Compound  Symmetry  Case  Theory  Remark  Result
Zr2WV3  R-3m  on the lattice of Zr2WMo3  hybrid DFT (HSE06)  -  calculated energy gap 0.00 eV
Zn4SeS2Te  Cm  -  r²SCAN+D3(BJ)-ATM  -  volume 22.2 A^3/atom
Mg3Hg2ZnSe6  P3m1  -  DFT (LDA)  -  volume 26.3 A^3/atom
ZrPtZn  Cmcm  -  SevenNet-l3i5 (machine-learned potential)  -  B_0 130 GPa
Mg4SrEr  I-4m2  -  r²SCAN+SOC  -  average DOS within approximately ±0.4 eV of the Fermi level 1.251 states/eV per atom; maximum local spin moment 2.573 μ_B; maximum absolute site-resolved orbital moment m_orb 1.113 μ_B
MgTiPd2  Fm-3m  -  SevenNet-0 (machine-learned potential)  -  softest optical mode frequency at q = 0 (negative if unstable) 34.87 cm⁻¹
Cs4Cu3Ag  Pmm2  -  PET-OMAD-S (machine-learned potential)  doubtful: it relaxed to a cell whose proportions differ from the given one's by over 8%  volume 37.1 A^3/atom
Ti2AlN  P63/mmc  +1% biaxial strain in the (0001) plane  DFT-PBEsol  without LO-TO splitting  highest Γ-point phonon frequency 604 cm⁻¹
SrCu2Te2  I4/mmm  -  DFT-PBEsol  without LO-TO splitting  highest Γ-point phonon frequency 145 cm⁻¹
Cu2SiS3  Imm2  (010) biaxial strain, ε = -1.5%  hybrid DFT (HSE06)  -  maximum first-shell Si–neighbour separation r_max 2.240 Å; relative change in the (010) interplanar spacing 1.091 %
infinite-layer SrCuO2  P4/mmm  +3.6% uniaxial strain along [110], other dimensions held  PBEsol+DMFT  -  largest persistent d-electron local moment in the paramagnet 0.118 μ_B; maximum instantaneous local moment of a d shell 0.717 μ_B; quasiparticle mass renormalisation 1.383
Sn3Pt2S8Se2  P3m1  -  PET-OMat-S+D3(BJ) (machine-learned potential)  -  formation energy -0.48 eV per atom
Cd2Si2P3As  C2  -  DFT (LDA)  -  hole effective mass (harmonic mean over directions) 0.222 mₑ
HfTaC2  Pmmn  -  DFT (LDA)  -  average DOS within approximately ±0.2 eV of the Fermi level 0.277 states/eV per atom
Ga4Al4TeSe7  P3m1  -  DD-RSH-CAM+SOC  -  calculated smallest direct gap 1.873 eV
Cd3Zn5S6Se2  P3m1  -  DFT-PBEsol  doubtful  average electronic part of the relative permittivity 6.673; mean long-wavelength refractive index 2.583